First-principles data

compound & symmetry & system & method & result \\
\hline
trigonal Y$_3$IrRhPtZn$_3$ & P3, no. 143 & Rh$_{\mathrm{i}}^{0}$, 27-atom cell & DFT-HSE06 & density of states within about 0.4 eV of the Fermi energy 0.411 states/eV per atom \\
monoclinic CaAg$_2$GeS$_2$Se$_2$ & C2, no. 5 & - & PBEsol+D3(BJ) & hole effective mass (harmonic mean over directions) 0.393 m_e \\